First-principles data

## LaCoRh in Imma
PET-OMat-S (machine-learned potential) results
remark: not the ground state
formation energy from the elements: -0.38 eV/atom

## Ir2CuGa in Fm-3m
r2SCAN+D3(BJ) results
formation energy from the elements: -0.17 eV/atom

## Fr2Rb6TeSe3 in Fmm2
PET-MAD-S 1.6 (machine-learned potential) results
formation energy from the elements: -1.22 eV/atom

## CsRbS in P42/mmc
DFT-HSE06 results
formation energy from the elements: -1.07 eV/atom

## Li2TiTeO6 in R3
r2SCAN+D3(BJ)-ATM results
formation energy from the elements: -2.20 eV/atom

## BaGa2SeSTe2 in Ama2
PBEsol+D3(BJ) results
remark: doubtful: it includes the strain energy of another functional's geometry
formation energy from the elements: -0.90 eV/atom

## TaZnGe2 in P4/mmm
r2SCAN+rVV10 results
formation energy from the elements: 0.17 eV/atom

## Y2Co2RhSn in C2/m
DFT-r2SCAN results
remark: doubtful: it relaxed to a cell whose proportions differ from the given one's by over 8%
formation energy from the elements: -0.43 eV/atom